DFT results

We ran r2SCAN+SOC on NaFeH3 in P63/mmc (remark: doubtful: the cell's symmetry or starting geometry may have kept it from a lower structure) and found that its N(E) within ~0.4 eV of E_F is 0.331 states/eV per atom and its maximum atom-resolved spin moment is 2.165 μB.
When ThSi2-type YSi2 in I41/amd is calculated with HSE06 hybrid DFT, the N(E) within ~0.4 eV of E_F is 0.321 states/eV per atom.
We ran HSE06 hybrid DFT on tetragonal Ru2PtCuAl2 in No. 123 and found that its N(E) within ~0.4 eV of E_F is 0.646 states/eV per atom.
When tetragonal Mn4Al4Si3Ge in No. 107 is calculated with optPBE-vdW, the N(E) within ~0.4 eV of E_F is 0.526 states/eV per atom, the spin polarisation near the Fermi level is -44.14 % and the maximum atom-resolved spin moment is 1.593 μB.
We ran DFT (PBEsol) on neutral Ag_{Al} (next to 6 Al and 6 Cu) in rhombohedral Ag2Cu3Al2 in No. 160 (28-atom host supercell) and found that its N(E) within ~0.4 eV of E_F is 0.298 states/eV per atom.
When B_{C} (site 2 of 7) in monoclinic Sn2Si6C7Ge in No. 8 (site fraction 1/14) is calculated with r2SCAN+SOC, the N(E) within ~0.4 eV of E_F is 0.026 states/eV per atom.
When CaMg6Zn6 in P6/mmm is calculated with DFT (PBEsol), the N(E) within ~0.4 eV of E_F is 0.307 states/eV per atom, the Hill-averaged shear modulus G_H is 35.38 GPa, the Young's modulus E in the Hill approximation is 87.03 GPa, the elastic stiffness coefficient c11 is 102.1 GPa, the elastic stiffness coefficient c12 is 36.49 GPa and the elastic stiffness coefficient c13 is 21.92 GPa.
When cubic VTc in No. 221 is calculated with DFT (PBEsol), the N(E) within ~0.4 eV of E_F is 0.561 states/eV per atom.
When cubic Ti6IrPd in No. 200 is calculated with DFT (PBEsol), the N(E) within ~0.4 eV of E_F is 1.335 states/eV per atom.
We ran r2SCAN meta-GGA on Mn_{Ni} (site 4 of 4) in tetragonal MoNi9Al2 in No. 123 (11.1% Mn-doped) and found that its N(E) within ~0.4 eV of E_F is 0.652 states/eV per atom, its spin polarisation near the Fermi level is -30.60 %, its total spin magnetic moment of the cell is 2.711 μB and its maximum atom-resolved spin moment is 2.913 μB.
When CrSi2-type NbGe2 is calculated with OFR2, the N(E) within ~0.4 eV of E_F is 0.351 states/eV per atom.
We ran HSE06 hybrid DFT on neutral v_{Zn} in tetragonal SrZn4Si3 in No. 123 (32-atom host supercell) and found that its N(E) within ~0.4 eV of E_F is 0.210 states/eV per atom.